Calculated properties

r2SCAN+rVV10 gives BaKPSe4 (Pnma, no. 62) a formation energy from the elements of -1.21 eV per atom. DFT (r2SCAN) gives Y2CoNi3Si4 (P-4m2) a formation energy from the elements of -0.84 eV per atom. r2SCAN+rVV10 gives C10H8Au2Br6N2 (C2/c, no. 15) a formation energy from the elements of -0.08 eV per atom. DFT (r2SCAN) gives UTcS3 (Pnma) a formation energy from the elements of -1.28 eV per atom. r2SCAN+rVV10 gives GdLiNa2I6 (C2, no. 5) a formation energy from the elements of -1.49 eV per atom. DFT (r2SCAN) predicts that IrNi2Fe (I-4m2, no. 119) has a formation energy from the elements of -0.08 eV per atom. DFT (r2SCAN) gives Cu5Sb2 (Ibam, no. 72) a formation energy from the elements of 0.09 eV per atom. DFT (r2SCAN) gives Ir4TiMg3 (P4/mmm, no. 123) a formation energy from the elements of -0.62 eV per atom. DFT (r2SCAN) predicts that MgZr4Rh5 (P4/mmm) has a formation energy from the elements of -0.80 eV per atom. r2SCAN+rVV10 gives C10H4F2O2S (Pnma, no. 62) a formation energy from the elements of -0.27 eV per atom. DFT (r2SCAN) gives CdMgP2O7 (C2, no. 5) a formation energy from the elements of -2.46 eV per atom. DFT (r2SCAN) gives ZrThF8 (P21/c, no. 14) a formation energy from the elements of -4.25 eV per atom. r2SCAN+rVV10 predicts that ScZnCsS3 (Cmcm, no. 63) has a formation energy from the elements of -1.70 eV per atom. r2SCAN+rVV10 gives Na2LaBiS4 (P2/m) a formation energy from the elements of -1.51 eV per atom. r2SCAN+rVV10 predicts that La6P5Se (C2/m, no. 12) has a formation energy from the elements of -1.95 eV per atom. r2SCAN+rVV10 predicts that InSr2TeS5 (Cmc21, no. 36) has a formation energy from the elements of -1.27 eV per atom. DFT (r2SCAN) predicts that NpMgSr2S5 (Cmc21, no. 36) has a formation energy from the elements of -2.07 eV per atom. r2SCAN+rVV10 predicts that PaHg3S2Cl6 (C2/m, no. 12) has a formation energy from the elements of -1.23 eV per atom. DFT (r2SCAN) predicts that Ti2WZn (Fm-3m) has a formation energy from the elements of -0.08 eV per atom. DFT (r2SCAN) predicts that Al6Ca (P4/nbm, no. 125) has a formation energy from the elements of -0.08 eV per atom. DFT (r2SCAN) predicts that Sn3Y5S (P63/mcm, no. 193) has a formation energy from the elements of -1.27 eV per atom. DFT (r2SCAN) gives GdCu3O6H6Cl3 (P-3m1, no. 164) a formation energy from the elements of -1.34 eV per atom. DFT (r2SCAN) predicts that Mn4TaHf (P-3m1, no. 164) has a formation energy from the elements of -0.13 eV per atom. DFT (r2SCAN) gives DyNi4B (P6/mmm) a formation energy from the elements of -0.49 eV per atom. r2SCAN+rVV10 gives LuHCl2 (P63/mmc, no. 194) a formation energy from the elements of -2.04 eV per atom. r2SCAN+rVV10 predicts that Ti2HfSe6 (P-31m, no. 162) has a formation energy from the elements of -1.37 eV per atom. DFT (r2SCAN) gives ReKRb2O4 (I-4, no. 82) a formation energy from the elements of -1.82 eV per atom. DFT (r2SCAN) predicts that WTi (Pmmn, no. 59) has a formation energy from the elements of 0.00 eV per atom. DFT (r2SCAN) gives Gd3O4Br (Cmcm, no. 63) a formation energy from the elements of -3.52 eV per atom. r2SCAN+U gives FeYBaO4 (Pnma, no. 62) a formation energy from the elements of -2.96 eV per atom. DFT (r2SCAN) predicts that InY2La5 (Fmm2, no. 42) has a formation energy from the elements of -0.17 eV per atom. r2SCAN+U+rVV10 gives K2NaMnBr5 (Cmc21) a formation energy from the elements of -1.69 eV per atom.